DFT results

Crystal, Symmetry, Case, Theory, Density of states within about 0.2 eV of the Fermi energy [states/eV per atom]
TaMoS3Se, P3m1, +2% biaxial strain in the (0001) plane, rev-vdW-DF2, 0.425
NiSBr, -, nanosheet, r²SCAN, 0.587